When Co on Zr's site in monoclinic ZrO2 in P21/c (charge +2, spin 5/2, about C1 symmetry) is calculated with PBEsol on HSE06 geometries (remark: a lower, rearranged state exists; the ground state is unsure; another electronic state than HSE06's), the total cobalt spin population is 2.25 electrons, the total oxygen spin population is 2.76 electrons and the total zirconium spin population is -0.01 electrons.
We ran PBEsol on HSE06 geometries on substitutional cobalt on the lanthanum site in hexagonal La2O3 (spin-3/2 defect with charge -1 in a roughly C_3v configuration) and found that its total cobalt spin population is 2.51 electrons, its total lanthanum spin population is 0.04 electrons and its total oxygen spin population is 0.45 electrons.
We ran PBEsol on HSE06 geometries on substitutional cobalt on the titanium site in rutile (TiO2) (charge state +1, total spin 1, approximate point group C1) (remark: this charge is never the stable one) and found that its total cobalt spin population is 0.86 electrons, its total oxygen spin population is 1.20 electrons and its total titanium spin population is -0.06 electrons.